We ran r²SCAN on interstitial molybdenum (Mo_i) diffusion in orthorhombic Si2N2O [Cmc21, No. 36] (path: the lowest for long-range travel along one line, charge +2) (remark: a rival form or path lies close; the supercell may bias an open shell's anisotropy; not checked against measurements) and found that its slope of the migration barrier with tensile biaxial strain in the (001) plane is -10 meV/% and its slope of the migration barrier with tensile strain under uniaxial stress along [100] is -14 meV/%.
We ran r²SCAN on interstitial manganese (Mn_i) diffusion in zircon-type ZrSiO4 (path: the lowest for long-range travel along one line, charge +3) (remark: the supercell may bias an open shell's anisotropy; not checked against measurements) and found that its slope of the migration barrier with tensile biaxial strain in the (001) plane is -48 meV/% and its slope of the migration barrier with tensile strain under uniaxial stress along [100] is -23 meV/%.